Calculated properties

formula  space group  method  bulk elastic modulus [GPa]
Fe₂CoNi intermetallic  #47  MACE-MPA-0 (machine-learned potential)  147